Simulation summary

| Formula | Space group | System | Method | Result |
|---|---|---|---|---|
| B2 TiRu | Pm-3m | +2% uniaxial strain along [001] | GGA-PBE | density of states within about 0.2 eV of the Fermi level 0.276 states/eV per atom; mean Fermi velocity 6.221 10⁵ m/s; energy relative to the unstrained cell 5.348 meV/atom; uniaxial stress, positive in tension 6.362 GPa |
| Sc3BBi | No. 221 | - | revTPSS | density of states within about 0.2 eV of the Fermi level 0.523 states/eV per atom |
| niobium disilicide (NbSi2) | No. 139 | on the lattice of WSi2 | optB88-vdW | density of states within about 0.2 eV of the Fermi level 0.334 states/eV per atom; mean Fermi velocity 6.616 10⁵ m/s |
| ordered AgCd0.5Mg0.5 | No. 123 | - | LDA | density of states within about 0.2 eV of the Fermi level 0.262 states/eV per atom |
| NiCu2Al | No. 216 | at 3 GPa | rVV10 | density of states within about 0.2 eV of the Fermi level 0.410 states/eV per atom; mean Fermi velocity 7.986 10⁵ m/s |
| D022 tantalum trialuminide | No. 139 | on the lattice of TaGa3 | TPSS | density of states within about 0.2 eV of the Fermi level 0.158 states/eV per atom; mean Fermi velocity 3.634 10⁵ m/s |
| Mo2PSe2 | No. 166 | - | vdW-DF-cx | density of states within about 0.2 eV of the Fermi level 0.824 states/eV per atom |
| nickel monosilicide (NiSi) | No. 59 | +2.4% uniaxial strain along [010] | r²SCAN | density of states within about 0.2 eV of the Fermi level 0.249 states/eV per atom; mean Fermi velocity 5.900 10⁵ m/s; energy relative to the unstrained cell 0.553 meV/atom; uniaxial stress, positive in tension 1.192 GPa |
| TiC | P63/mmc | +2% biaxial strain in the (10-10) plane, other dimensions held | GGA-PBE | density of states within about 0.2 eV of the Fermi level 0.122 states/eV per atom |
| Al3Co | No. 44 | - | revTPSS | density of states within about 0.2 eV of the Fermi level 0.342 states/eV per atom; mean Fermi velocity 4.548 10⁵ m/s |
| blue gold (AuIn2) | - | - | GGA-PBE | density of states within about 0.2 eV of the Fermi level 0.349 states/eV per atom; mean Fermi velocity 11.84 10⁵ m/s; shear modulus (Hill average) 17.87 GPa; Young's modulus (Hill average) 48.59 GPa; elastic constant C11 79.06 GPa; elastic constant C12 47.01 GPa |
| MgSiSb2 | No. 123 | - | GGA-PBEsol | density of states within about 0.2 eV of the Fermi level 0.520 states/eV per atom |
| NbMo3 | No. 123 | - | LDA (VWN) | density of states within about 0.2 eV of the Fermi level 0.501 states/eV per atom; mean Fermi velocity 7.271 10⁵ m/s |
| ZrCuPb | P63/mmc | - | r²SCAN | density of states within about 0.2 eV of the Fermi level 0.354 states/eV per atom |
| NbPS | No. 71 | - | GGA-PBE | density of states within about 0.2 eV of the Fermi level 0.599 states/eV per atom |
| SnRuAs2 | No. 160 | - | TPSS | density of states within about 0.2 eV of the Fermi level 0.621 states/eV per atom; mean Fermi velocity 4.641 10⁵ m/s |